Simulation summary

Compound & Symmetry & Theory & Mean P–neighbor distance (7 nearest neighbors) [Å] & Mean As–neighbor distance (7 nearest neighbors) [Å] \\
\hline
ordered CaZn$_{0.5}$Cd$_{0.5}$As$_{0.25}$P$_{0.75}$ & Pm & HSE06 & 2.807 & 2.847 \\
Ni$_5$MgAsP & C2/c & r²SCAN & 2.248 & 2.332 \\